Simulation summary

Formula	Space group	System	Theory	Remark	Result
InAl7N8 (indium aluminum nitride)	#8	point defect Si_{N}, chemically ordered alloy, 2a site, 4 Al neighbors, mean bond length 1.94 Å	DFT (r2SCAN)	-	Bader charge on Si for defect charge state q = +5 1.67 e; Bader charge on Si for defect charge state q = +1 -1.64 e; Bader charge on Si for defect charge state q = 0 -2.21 e; Bader charge on Si for defect charge state q = -1 -2.76 e
wurtzite cadmium sulphide	#186	point defect Si_{i}	r²SCAN+rVV10	the guest may have taken a host atom's site	Bader charge on Si for defect charge state q = +4 2.67 e
2H-WS2	P63/mmc	interstitial Si	r²SCAN+rVV10	this charge state isn't settled	Bader charge on Si for defect charge state q = +2 1.43 e; Bader charge on Si for defect charge state q = +1 1.31 e; Bader charge on Si for defect charge state q = -2 1.50 e
argutite (germania)	-	point defect Si_{Ge}	DFT (r2SCAN)	-	Bader charge on Si for defect charge state q = 0 3.34 e
rutile titanium dioxide	#136	point defect Si_{i}	DFT (r2SCAN)	-	Bader charge on Si for defect charge state q = +4 3.32 e
alpha-aluminum oxide	#167	point defect Si_{O}	DFT (r2SCAN)	-	Bader charge on Si for defect charge state q = +6 3.33 e; Bader charge on Si for defect charge state q = +4 1.66 e; Bader charge on Si for defect charge state q = +3 0.98 e; Bader charge on Si for defect charge state q = +1 -0.68 e; Bader charge on Si for defect charge state q = 0 -1.39 e; Bader charge on Si for defect charge state q = -1 -2.14 e
bare InN(11-20)	-	reaction Si (adatom) + In (top layer) → Si (top layer) + In (adatom) (incorporation of an adatom), 1.40 nm² supercell	r²SCAN+rVV10	-	Bader charge of the Si atom (as an adatom) 2.14 e
cristobalite-like germanium diselenide	#122	point defect Si_{Se}	r²SCAN+rVV10	-	Bader charge on Si for defect charge state q = +2 0.87 e; Bader charge on Si for defect charge state q = +1 0.55 e; Bader charge on Si for defect charge state q = 0 0.50 e; Bader charge on Si for defect charge state q = -1 0.59 e; Bader charge on Si for defect charge state q = -2 0.65 e
diamond (carbon)	-	point defect Si_{C}	DFT (r2SCAN)	-	Bader charge on Si for defect charge state q = 0 3.08 e
ScAl7N8 (scandium aluminum nitride)	#8	point defect Si_{i}, alloy with ordered site occupancies	DFT (r2SCAN)	the guest may have taken a host atom's site; this charge state isn't settled	Bader charge on Si for defect charge state q = +4 3.13 e; Bader charge on Si for defect charge state q = +3 3.13 e
amorphous SiO2 with a free OH coverage of 1.4 per nm²	-	top Si atom (originally bonded to 4 O) carrying 1 HCOO (the surface has 1 H on its O atoms), 1.45 nm² supercell	r²SCAN+rVV10	one patch of a glass that a learned potential made; the site is in a strained three-membered ring; the surface is metastable, as it has a lower form	Bader charge of the Si atom 3.34 e; combined Bader charge of the ligands -0.84 e; Δz of the Si atom (positive outward) -0.30 Å; minimum Si-surface bond length 1.61 Å; number of remaining Si–surface bonds 2